Be$_{3}$MgTe$_{4}$ (P$\bar{4}$3m, #215) was studied in B3LYP (remark: doubtful: it includes the strain energy of another functional's geometry), where its energy of mixing ΔE$_{mix}$ (reference states: BeTe and MgTe, both in space group F$\bar{4}$3m) equals 67.61 meV per atom.